Computed values

[HSE06] Pt on Si's site near the interface of pseudomorphic Si0.75Ge0.25 on Si(001), d = 1.9 Å into Si from interface 1, 4 bonded Si neighbours (remark: one site in one model; one charge is only metastable): trap energy E_T − E_V for the -1/-2 transition, referenced to the Si valence band = 1.24 eV, distance of the (-1/-2) trap level below E_C of Si = -0.11 eV
[HSE06] V_O near the interfaces of a HfO2/SiO2 bilayer on Si(001), 1.8 Å deep in a-HfO2, measured from interface 3, the 2nd SiO2/HfO2 interface, 3-fold Hf-coordinated site (remark: one site in one model; one charge is only metastable; the glass itself may hold the carrier; this method missed its lab check): trap energy E_T − E_V for the +1/0 transition, referenced to the Si valence band = 1.21 eV, distance of the (+1/0) trap level below E_C of Si = -0.09 eV, thermodynamic transition level ε(+1/0) relative to the valence band maximum of amorphous HfO2 = 4.43 eV, trap depth below the conduction band of amorphous HfO2, +1/0 transition = 1.12 eV, thermodynamic transition level ε(+1/0) relative to the valence band maximum of amorphous SiO2 = 5.07 eV, trap depth below the conduction band of amorphous SiO2, +1/0 transition = 2.40 eV
[TASK] single Si vacancy in the near-interface region of Si2N2O on (001)-oriented Si, distance from interface 1 into the Si: 3.5 Å (remark: one site in one model; one charge is only metastable; a broken-symmetry spin state; the same calculation in HSE06 missed its lab check): trap energy E_T − E_V for the +1/0 transition, referenced to the Si valence band = -0.21 eV
[HISS] H_i in the interfacial region of SiO2 on Si(111), 0.1 Å from interface 1 in a-SiO2, bonded to 2 Si for q = +1 and to 1 Si for q = -1 (remark: one site in one model; a metastable level in HSE06; the same calculation in HSE06 missed its lab check): trap energy E_T − E_V for the +1/0 transition, referenced to the Si valence band = 0.88 eV
[TASK] nitrogen vacancy near the Si3N4/Si(111) interface, interface 1, depth 4.5 Å into a-Si3N4, 3 silicon neighbors (remark: one site in one model; a metastable level in HSE06; the same calculation in HSE06 missed its lab check): trap energy E_T − E_V for the +1/0 transition, referenced to the Si valence band = 0.35 eV
[TASK] an O vacancy near the interface of Hf0.5Zr0.5O2/SiO2 on Si(001), 0.2 Å into the Si from interface 4, the lower (001) face of Si against SiO2, at a site bonded to 2 Si (remark: one site in one model; one charge is only metastable; the same calculation in HSE06 missed its lab check): trap energy E_T − E_V for the 0/-1 transition, referenced to the Si valence band = 2.62 eV, trap energy E_T − E_V for the 0/-2 transition, referenced to the Si valence band = 1.96 eV, trap energy E_T − E_V for the -1/-2 transition, referenced to the Si valence band = 1.30 eV
[r²SCAN] Si vacancy plus 2 H atoms near the interface of HfO2 on an Si(001) substrate, distance from interface 1 3.1 Å, within Si, upper (001) face adjoining HfO2 (remark: one site in one model; one charge is only metastable; the same calculation in HSE06 missed its lab check): trap energy E_T − E_V for the +1/0 transition, referenced to the Si valence band = -0.29 eV, trap energy E_T − E_V for the 0/-1 transition, referenced to the Si valence band = 0.86 eV, trap energy E_T − E_V for the -1/-2 transition, referenced to the Si valence band = 1.24 eV
[TASK] single Si vacancy in the near-interface region of Al2O3 on (001)-oriented Si, 4-fold Si-coordinated site in Si, 8.6 Å away from interface 1, where the upper Si(001) face meets Al2O3 (remark: one site in one model; a nearby site is lower; a lower state of another sort isn't counted; the defect moves or rebonds away from this site; the same calculation in HSE06 missed its lab check): trap energy E_T − E_V for the 0/-1 transition, referenced to the Si valence band = 0.53 eV
[r²SCAN] Si dangling bond (backed by two N and one O) with added O near the interface of Si4O5N2 on Si(001), distance from interface 1 into the amorphous Si4O5N2: 4.1 Å (remark: one site in one model; a lower structure may be missing; the passivant also bonds to other atoms; its rebonding leaves an atom further out short of a bond; the same calculation in HSE06 missed its lab check): trap energy E_T − E_V for the 0/-1 transition, referenced to the Si valence band = 0.74 eV
[TASK] V_O near the interfaces of a ZrO2/SiO2 bilayer on Si(001), 0.4 Å into a-SiO2 from interface 3, where SiO2 meets ZrO2 (second interface), neighbours: 1 Si, 2 Zr (remark: one site in one model; one charge is only metastable; not converged with the cell's size; the same calculation in HSE06 missed its lab check): trap energy E_T − E_V for the +1/0 transition, referenced to the Si valence band = -1.19 eV